Q: What does rev-vdW-DF2 give for the band of the O-H stretch of OH bonded to Si (one mode per cell) at the reacting site after the step O-HfI3* + NH3 → O-HfI2(NH2)* + HI (earlier: HfI4 binds at O-H and loses I as HI) on α-cristobalite SiO2(101) surface with 4.9 single silanol groups per nm² (computational cell 1.6 nm² in area) (remark: the product may have lower forms)?
A: The average length of the bonds undergoing the stretching vibration is 0.972 Å.